| crystal | space group | case | functional | DOS at the Fermi level [states/eV per atom] |
|---|---|---|---|---|
| Zr2CN | P4/mmm, #123 | (110) slab, film thickness 13.8 Å | DFT (PBEsol) | 0.255 |